Simulation summary

1. V-Mn-Ru compound V4MnRu (P4/mmm): r²SCAN DOS at the Fermi level 0.45 per eV per atom
2. CaNi2Ge (calcium nickel germanide) (P63/mmc): r²SCAN 11 component of the elastic stiffness tensor in Voigt notation 214 GPa, 12 component of the elastic stiffness tensor in Voigt notation 82.6 GPa, 13 component of the elastic stiffness tensor in Voigt notation 24.5 GPa, 33 component of the elastic stiffness tensor in Voigt notation 112 GPa, 44 component of the elastic stiffness tensor in Voigt notation 19.5 GPa
3. RbCrF4 (C2/c): HSE06 calculated bandgap energy 5.0 eV
4. RbLiReBr6 (rubidium lithium rhenium bromide) (P-31c): r2SCAN+rVV10 electron eff. mass (ab plane) 6.8 m_0, effective electron mass in the c direction 21 m_0
5. Na4CdSi2Se6 (C2): r²SCAN electron effective mass along [010] 0.46 m_0, electron effective mass m_e* at 3° to [101] 1.2 m_0, electron effective mass m_e* at 8° to [10−1] 2.6 m_0
6. Pd-Ag-Bi compound PdAg2Bi (F-43m): r²SCAN shear modulus 13.2 GPa, Young modulus 37.9 GPa, transverse contraction ratio 0.44, ρ 11.4 g/cm3, K 99.1 GPa, universal anisotropy 26
7. Li2CeHfSe4 (P2/m): r²SCAN N(E_F) including spin-orbit coupling 0.40 per eV per atom
8. NiCu7 (Fm-3m): r²SCAN absorption cross section per unit volume of a small sphere in water from 400 to 700 nm 22 μm²/μm³, absorption cross section per unit volume of a small sphere in water from 700 to 1350 nm 3.1 μm²/μm³
9. Nb-Ru-Ir compound Nb14RuIr (Cmmm): r²SCAN real part of the dielectric constant at a wavelength of 633 nm -10, ε_2 at 633 nm 30
10. Rb2Zr3OF12 (R-3m): r2SCAN + SOC band gap E_g including spin-orbit coupling (r2SCAN) 6.22 eV
11. LaOI (P4/nmm): r2SCAN shifted to the HSE06 gap + SOC refractive index extrapolated to infinite wavelength 2.10, ion-clamped dielectric constant 4.40, n(589 nm) 2.16, static electronic birefringence 0.080, birefringence (λ = 589 nm) 0.087, V-number 27
12. BaLa5S6 (barium lanthanum sulfide) (C2/m): r2SCAN+rVV10 ε_2^inter(3 eV) 1.4, ε_2^inter(5 eV) 3.6